r²SCAN gives Al on Ga's site at the As core of the 90° Shockley partial in GaAs in F-43m (Burgers vector 1/6⟨112⟩, line along ⟨110⟩, glide plane (111), core structure: glide set, with the double-period reconstruction, one defect per 16.0 Å of line) a nearest-neighbour distance of Al in the bulk, charge state 0 of 2.45 Å, a Löwdin atomic charge on Al in the bulk (q = 0) of 0.36 e and a relaxation volume Ω_rel in the bulk for charge state 0 of 0.3 Å^3.